Computed values

| compound | symmetry | method | result |
|---|---|---|---|
| SrGeSeO6 | P312, No. 149 | DFT (r2SCAN) | absolute value of the nuclear quadrupole coupling constant of oxygen 8.59 MHz; highest pure quadrupole resonance frequency of oxygen 2.41 MHz |
| BaMo2O2(P2O7)2 | P2_1/c, No. 14 | r2SCAN+U | absolute value of the nuclear quadrupole coupling constant of molybdenum 1.54 MHz; highest pure quadrupole resonance frequency of molybdenum 0.442 MHz |